Calculated properties

## wurtzite ZnO(101̄0) fluorinated to 11.9 F/nm², surface Zn atom (bonded to 2 O and F, and to I of the adsorbate; 1.1 Å below the adsorbate-free surface's top heavy atom) beside reacted SiH2I2 (split into FH2ISi (with F from the slab, with no bond to the surface) and I (on Zn)), coverage 0.75 per nm²
PBEsol ΔSCF on r²SCAN+rVV10 geometries results
remark: its lab check passed, but had no case like this; the surface is metastable, as it has a lower form; its calibration, in a metal, may not carry over; other products may be lower
Zn 2p3/2 BE (vs. E_vac of the adsorbate-free surface, one-point calibration to experiment): 1027.96 eV